First-principles data

## TbCo2Si2 (space group I4/mmm)
r²SCAN results
electrons per atom (filled shells, Tb 5d): 2.3
band centre from the Fermi level (filled shells, Tb 5d): -3.11 eV
electrons per atom (filled shells, Co 3d): 8.0
band centre from the Fermi level (filled shells, Co 3d): -2.18 eV
electrons per atom (filled shells, Si 3p): 2.9
band centre from the Fermi level (filled shells, Si 3p): -3.75 eV

## Ba2CeNpO6 (space group Fm-3m)
r2SCAN+U results
electrons per atom (filled shells, Np 6d): 1.5
band centre from the valence band top (filled shells, Np 6d): -4.22 eV
electrons per atom (filled shells, Np 5f): 3.8
band centre from the valence band top (filled shells, Np 5f): -0.99 eV
electrons per atom (filled shells, O 2p): 4.8
band centre from the valence band top (filled shells, O 2p): -3.36 eV

## Tb2AlGe3 (space group Pnma)
r²SCAN results
electrons per atom (filled shells, Ge 4p): 2.9
band centre from the Fermi level (filled shells, Ge 4p): -3.15 eV

## Cu2Zn3Ga (space group C2/m)
r²SCAN results
electrons per atom (filled shells, Cu 3d): 9.8
band centre from the Fermi level (filled shells, Cu 3d): -3.80 eV
electrons per atom (filled shells, Zn 3d): 10
band centre from the Fermi level (filled shells, Zn 3d): -7.96 eV
electrons per atom (filled shells, Ga 4s): 1.5
band centre from the Fermi level (filled shells, Ga 4s): -7.02 eV